Simulation summary

compound	symmetry	system	method	remark	result
TiSn3SSe7	Pm	-1.6% biaxial strain in the (001) plane	HSE06+D3(BJ)	-	density of states within about 0.4 eV of the Fermi energy 0.175 states/eV per atom
Ti6Co5Ni	Immm	-	r2SCAN+rVV10	-	density of states within about 0.4 eV of the Fermi energy 0.713 states/eV per atom; DOS spin polarization near EF 30.91 %; maximum atom-resolved spin moment 1.425 μ_B
Nb4Ga2BC	P-3m1	-	MS0	-	density of states within about 0.4 eV of the Fermi energy 0.346 states/eV per atom
Ti2PtAl3	P63/mmc	+2% biaxial strain in the (0001) plane	MS-B86bl	-	density of states within about 0.4 eV of the Fermi energy 0.589 states/eV per atom; DOS spin polarization near EF -16.60 %; maximum atom-resolved spin moment 0.928 μ_B
TaRuCu3Pt	R3m	-	GGA-PBEsol	-	density of states within about 0.4 eV of the Fermi energy 0.825 states/eV per atom
Mo2Se3Te	Pm	-	optB88-vdW	-	density of states within about 0.4 eV of the Fermi energy 0.319 states/eV per atom
Hf2Mn4Al3	P-3m1	spins alternating (11-20) planes	GGA-PBEsol	-	density of states within about 0.4 eV of the Fermi energy 0.891 states/eV per atom; maximum atom-resolved spin moment 1.497 μ_B; energy relative to the FM-initialized state 32.10 meV per Mn atom
Ni4CrSe8	F-43m	-	HSE06	not the ground state	density of states within about 0.4 eV of the Fermi energy 0.321 states/eV per atom; DOS spin polarization near EF 99.80 %; maximum atom-resolved spin moment 3.488 μ_B
CoRh2Se2O2	Imma	-	HSE06	-	density of states within about 0.4 eV of the Fermi energy 0.229 states/eV per atom
Ge5Te6	R-3m	+1% biaxial strain in the (0001) plane	r2SCAN+rVV10	-	density of states within about 0.4 eV of the Fermi energy 0.462 states/eV per atom; energy difference ΔE with respect to the unstrained lattice 1.372 meV/atom; mean biaxial stress (tension positive) 0.734 GPa
Ru2Ir9Co	P4/mmm	-	LDA	-	density of states within about 0.4 eV of the Fermi energy 0.993 states/eV per atom
In6P3NSb2	P3m1	-	GGA-PBEsol	-	density of states within about 0.4 eV of the Fermi energy 0.119 states/eV per atom
Pd7AgCuSn3	Imm2	on the lattice of Ni7AgCuSn3	r²SCAN	-	density of states within about 0.4 eV of the Fermi energy 0.304 states/eV per atom
ZrAuIn	P42/mmc	-	optB86b-vdW	-	density of states within about 0.4 eV of the Fermi energy 0.743 states/eV per atom
Cu9In2Ge	P4/mmm	-1% biaxial strain in the (110) plane	r2SCAN+SOC	-	density of states within about 0.4 eV of the Fermi energy 0.292 states/eV per atom; energy difference ΔE with respect to the unstrained lattice 1.952 meV/atom; mean biaxial stress (tension positive) -2.304 GPa
TaTi2Mo3	I4/mmm	-	HSE06	-	density of states within about 0.4 eV of the Fermi energy 1.133 states/eV per atom
AgPS	Pnma	+1.5% shear strain between [010] and [100]	GGA-PBEsol	-	density of states within about 0.4 eV of the Fermi energy 0.070 states/eV per atom; energy difference ΔE with respect to the unstrained lattice 0.100 meV/atom; σ_shear 0.110 GPa
TaNiTe5	Cmcm	-	BEEF-vdW	doubtful	density of states within about 0.4 eV of the Fermi energy 0.358 states/eV per atom
LaB2C	R-3m	-	HSE06	-	density of states within about 0.4 eV of the Fermi energy 0.224 states/eV per atom
Fe2CoMn3	P2/m	-0.5% biaxial strain in the (010) plane	r²SCAN	doubtful	density of states within about 0.4 eV of the Fermi energy 1.090 states/eV per atom; maximum atom-resolved spin moment 2.555 μ_B
Y5O7	C2/m	+4.5% uniaxial strain along [010]	WC	-	density of states within about 0.4 eV of the Fermi energy 0.168 states/eV per atom
Al3Se3S	R-3m	-	HSE06	-	density of states within about 0.4 eV of the Fermi energy 0.230 states/eV per atom
C8H6N2O2Te4	P-1	at 2 GPa	TASK	-	density of states within about 0.4 eV of the Fermi energy 0.052 states/eV per atom
La2FePdGe4	Amm2	no spin	GGA-PBEsol	-	density of states within about 0.4 eV of the Fermi energy 0.774 states/eV per atom; E − EFM (reference started ferromagnetic) 3.32 meV per Fe atom
Zr3Bi2As	Cmcm	-	M11-L	-	density of states within about 0.4 eV of the Fermi energy 0.498 states/eV per atom
TiNb2MoS8	Imm2	-	r2SCAN+rVV10	-	density of states within about 0.4 eV of the Fermi energy 0.614 states/eV per atom
Ga2SbNAs2	P3m1	-	vdW-DF2	-	density of states within about 0.4 eV of the Fermi energy 0.328 states/eV per atom
B10N8AsP	C222	-	GGA-PBEsol	-	density of states within about 0.4 eV of the Fermi energy 0.036 states/eV per atom
Au6In5Bi	R32	-	OFR2	-	density of states within about 0.4 eV of the Fermi energy 0.370 states/eV per atom
LaCu3O4	Pm-3n	at 8 GPa	r²SCAN	-	density of states within about 0.4 eV of the Fermi energy 0.391 states/eV per atom
GeSe2	Pbcn	-	vdW-DF-cx	-	density of states within about 0.4 eV of the Fermi energy 0.139 states/eV per atom
Li7Nb12N24	P-1	-	HSE06	-	density of states within about 0.4 eV of the Fermi energy 0.113 states/eV per atom